Calculated properties

compound, space group, method, remark, result
tetragonal strontium cadmium zinc silicide (SrCdZnSi2), "I-4m2, tetragonal", SevenNet-l3i5 (machine-learned potential), -, shear modulus (VRH average) 14.35 GPa; Young's modulus (Voigt–Reuss–Hill average) 39.43 GPa; C11 66.80 GPa; C12 33.94 GPa; C13 46.80 GPa; C33 97.40 GPa
AlB3PNAs2, Cm, GFN1-xTB (tight binding), -, shear modulus (VRH average) 79.33 GPa; Young's modulus (Voigt–Reuss–Hill average) 199.2 GPa; highest zone-center phonon frequency of the computed cell 708.6 cm^-1; Poisson's ratio (Voigt–Reuss–Hill average) 0.255; Vickers hardness predicted by an empirical model 11.98 GPa; longitudinal sound velocity vl (polycrystalline) 7.600 km/s
TaWCo6, P4/mmm, EAM (force field), -, shear modulus (VRH average) 53.65 GPa; Young's modulus (Voigt–Reuss–Hill average) 148.5 GPa; C11 234.5 GPa; C12 193.4 GPa; C13 207.5 GPa; C33 232.9 GPa
tetragonal cadmium magnesium oxide (CdMg4O5), "I-4m2, tetragonal", r²SCAN, -, shear modulus (VRH average) 39.57 GPa; Young's modulus (Voigt–Reuss–Hill average) 107.1 GPa; C11 197.9 GPa; C12 55.29 GPa; C13 110.2 GPa
cubic barium zinc tungsten sulfide (Ba2ZnWS6), "Fm-3m, cubic", PET-MAD-S 1.6 (machine-learned potential), -, shear modulus (VRH average) 29.48 GPa; Young's modulus (Voigt–Reuss–Hill average) 78.11 GPa; C11 107.6 GPa; C12 57.67 GPa; C44 32.94 GPa; Poisson's ratio (Voigt–Reuss–Hill average) 0.325
TiAgZnCd, P4mm, PET-OMAD-S (machine-learned potential), -, shear modulus (VRH average) 40.12 GPa; Young's modulus (Voigt–Reuss–Hill average) 106.5 GPa; C11 143.2 GPa; C12 81.65 GPa; C13 87.20 GPa; C33 129.6 GPa
trigonal yttrium silver sulfide (YAgS2), "P3m1, trigonal", PET-OMAD-S (machine-learned potential), -, shear modulus (VRH average) 21.36 GPa; Young's modulus (Voigt–Reuss–Hill average) 58.10 GPa; C11 112.8 GPa; C12 48.70 GPa; C13 50.85 GPa; C33 98.72 GPa
orthorhombic NbW2Mo9 intermetallic, "Immm, orthorhombic", PET-OMAD-S (machine-learned potential), -, shear modulus (VRH average) 93.75 GPa; Young's modulus (Voigt–Reuss–Hill average) 250.7 GPa; highest zone-center phonon frequency of the computed cell 256.8 cm^-1; energy relative to the composition-weighted average of NbMo3 and WMo3 in their Immm forms -3.495 meV atom⁻¹; Poisson's ratio (Voigt–Reuss–Hill average) 0.337; longitudinal sound velocity vl (polycrystalline) 5.691 km/s
trigonal Ga2Al2Sb3As, "P3m1, trigonal", SevenNet-0 (machine-learned potential), -, shear modulus (VRH average) 18.78 GPa; Young's modulus (Voigt–Reuss–Hill average) 49.80 GPa; C11 71.92 GPa; C12 36.17 GPa; C13 32.15 GPa; C33 85.49 GPa
tetragonal copper magnesium gallium sulfide (CuMg2GaS4), "I-4, tetragonal", PET-OMAD-S (machine-learned potential), -, shear modulus (VRH average) 24.26 GPa; Young's modulus (Voigt–Reuss–Hill average) 65.10 GPa; C11 88.93 GPa; C12 58.51 GPa; C13 58.77 GPa; C33 86.02 GPa
hexagonal Ti6GaSn2 intermetallic, "P-62m, hexagonal", PET-MAD-S 1.6 (machine-learned potential), -, shear modulus (VRH average) 46.69 GPa; Young's modulus (Voigt–Reuss–Hill average) 122.7 GPa; C11 185.1 GPa; C12 78.01 GPa; C13 95.40 GPa; C33 112.4 GPa
rhombohedral potassium silver antimonide (K3Ag3Sb2), "R-3m, rhombohedral", PET-OMat-S (machine-learned potential), -, shear modulus (VRH average) 7.59 GPa; Young's modulus (Voigt–Reuss–Hill average) 20.12 GPa; C11 31.14 GPa; C12 10.26 GPa; C13 13.73 GPa; C33 35.88 GPa
Ni7Ag, Fm-3m, MACE-MPA-0 (machine-learned potential), -, shear modulus (VRH average) 79.30 GPa; Young's modulus (Voigt–Reuss–Hill average) 208.3 GPa; C11 244.5 GPa; C12 156.7 GPa; C44 117.8 GPa; Poisson's ratio (Voigt–Reuss–Hill average) 0.313
tetragonal Pd2CoAu intermetallic, "P4/mmm, tetragonal", PET-OMat-S (machine-learned potential), -, shear modulus (VRH average) 53.02 GPa; Young's modulus (Voigt–Reuss–Hill average) 142.9 GPa; C11 244.2 GPa; C12 97.45 GPa; C13 133.1 GPa; C33 196.2 GPa
tetragonal SrBa2NSb, "P4/mmm, tetragonal", AM05, -, shear modulus (VRH average) 29.75 GPa; Young's modulus (Voigt–Reuss–Hill average) 72.07 GPa; C11 79.16 GPa; C12 21.09 GPa; C13 21.36 GPa; C33 88.82 GPa
hexagonal lutetium gold silicide (LuAuSi), "P6_3/mmc, hexagonal", MACE-MPA-0 (machine-learned potential), -, shear modulus (VRH average) 45.28 GPa; Young's modulus (Voigt–Reuss–Hill average) 117.8 GPa; C11 194.8 GPa; C12 89.07 GPa; C13 72.45 GPa; C33 97.58 GPa
tetragonal Ti2TaBi intermetallic, "P4/mmm, tetragonal", PET-OMat-S (machine-learned potential), -, shear modulus (VRH average) 51.78 GPa; Young's modulus (Voigt–Reuss–Hill average) 135.4 GPa; C11 181.1 GPa; C12 104.4 GPa; C13 75.78 GPa; C33 184.2 GPa
monoclinic AlIn3Sb3As, "Cm, monoclinic", PET-OMat-S (machine-learned potential), -, "shear modulus (VRH average) 22.07 GPa; Young's modulus (Voigt–Reuss–Hill average) 56.40 GPa; Poisson's ratio (Voigt–Reuss–Hill average) 0.278; Vickers hardness predicted by an empirical model 3.333 GPa; longitudinal sound velocity vl (polycrystalline) 3.745 km/s; speed of sound (shear waves, polycrystal) 2.078 km/s"
monoclinic GaHg2AgSe2S2, "Cm, monoclinic", PET-MAD-S 1.6 (machine-learned potential), -, "shear modulus (VRH average) 12.25 GPa; Young's modulus (Voigt–Reuss–Hill average) 33.41 GPa; Poisson's ratio (Voigt–Reuss–Hill average) 0.364; longitudinal sound velocity vl (polycrystalline) 2.973 km/s; speed of sound (shear waves, polycrystal) 1.373 km/s; θD from the mean sound velocity 156.3 K"
monoclinic GeBiTe2Se, "C2, monoclinic", rVV10, -, shear modulus (VRH average) 12.54 GPa; Young's modulus (Voigt–Reuss–Hill average) 32.38 GPa; highest zone-center phonon frequency of the computed cell 271.8 cm^-1; energy relative to the composition-weighted average of GeBiTe3 and GeBiSe3 in their P-31m forms 7.030 meV atom⁻¹; Poisson's ratio (Voigt–Reuss–Hill average) 0.290
anti-Ruddlesden–Popper Ca4As2O, -, PET-OMAD-S (machine-learned potential), -, shear modulus (VRH average) 42.78 GPa; Young's modulus (Voigt–Reuss–Hill average) 103.3 GPa; C11 127.7 GPa; C12 25.64 GPa; C13 28.39 GPa; C33 111.0 GPa
cubic barium zirconium lead oxide (Ba4Zr3PbO12), "Im-3m, cubic", GGA-PBEsol, -, shear modulus (VRH average) 88.56 GPa; Young's modulus (Voigt–Reuss–Hill average) 222.6 GPa; C11 294.3 GPa; C12 81.93 GPa; C44 78.44 GPa
trigonal EuMn2Bi2 intermetallic, "P-3m1, trigonal", PET-OMat-S (machine-learned potential), not the ground state, shear modulus (VRH average) 7.78 GPa; Young's modulus (Voigt–Reuss–Hill average) 21.32 GPa; C11 44.14 GPa; C12 17.42 GPa; C13 18.09 GPa; C33 51.25 GPa
tetragonal CaMg2Pt2 intermetallic, "I4/mmm, tetragonal", MACE-MPA-0 (machine-learned potential), -, shear modulus (VRH average) 26.76 GPa; Young's modulus (Voigt–Reuss–Hill average) 71.69 GPa; C11 95.70 GPa; C12 51.01 GPa; C13 63.10 GPa; C33 145.5 GPa